[r2SCAN+rVV10] a-Si3N4 surface bearing 4.3 NH2 groups and 4.3 NH groups per nm², reaction [C4H7O2]* + HfCl4 → Cl* + [C4H7O2]HfCl3 at a full inhibitor layer of butanoic acid (bound by nPrCOOH + NH2* → C4H7O2* + NH3; 4.3 per nm²), 1.16 nm² cell (remark: an unconfirmed saddle; one patch of a glass that a learned potential made; the slab has a lower form): Bader charge of the reacting Si atom at the transition state = 3.11 e, Bader charge of the reacting O atom at the transition state = -1.42 e, Bader charge of the reacting Hf atom at the transition state = 2.56 e, Bader charge of the reacting Cl atom at the transition state = -0.68 e
[r2SCAN+rVV10] α-cristobalite SiO2(101) with 4.9 single silanols per nm², etch step (*O)3Si(SH) + HF(g) → (*O)3SiF + H2S(g) (HF replacing SH), 1.63 nm² cell (remark: charges from the smooth valence density): Bader charge of the reacting Si atom at the transition state = 3.15 e, Bader charge of the reacting S atom at the transition state = -0.40 e, Bader charge of the reacting F atom at the transition state = -0.79 e, Bader charge of the reacting H atom at the transition state = 0.41 e